When Al_Hf–Nb_Hf in monoclinic hafnium oxide (charge +1, spin 1/2, about C1 symmetry, nucleus: Nb with 7 O at 1.94 to 2.27 Å, part of the defect, 4.04 Å from the atom with the most spin) is calculated with PBEsol on HSE06 geometries (remark: transition-metal guests' couplings missed their lab check; a lower, rearranged state exists), the A_iso(⁹³Nb) is -0.60 MHz and the anisotropic hyperfine constant b of ⁹³Nb (A∥ = a + 2b) is 0.31 MHz.